{"compound": "Ru(Me-amd)2(CO)2 adsorbed on Ru(0001) precovered with 4.4 C2H5 per nm²", "system": "1.59 nm² cell, Me-amd: N,N'-dimethylacetamidinate", "method": "optB88-vdW//rev-vdW-DF2", "remark": "the same calculation in rev-vdW-DF2 missed its lab check on clean surfaces; the layer rearranges into a higher form than its reference, and a lower one may exist; the search may have missed a lower arrangement of the layer; it binds differently on the clean surface", "ΔE_ads relative to the clean surface (positive = weaker adsorption) [eV]": 2.41}